First-principles data

r²SCAN+rVV10 predicts that a single Au adatom on W(100) (remark: the slab's magnetism may be an artefact) has an adatom–W bond length (shortest) at the lowest-barrier diffusion transition state of 2.64 Å, a height h at the TS of the most favorable hop, above the top atom of the clean surface of 2.27 Å, a q$_{Bader}$ at the saddle point of the easiest hop of -0.56 e and an adatom spin moment magnitude (Hirshfeld) at the lowest-barrier hopping saddle point of 0.00 μB.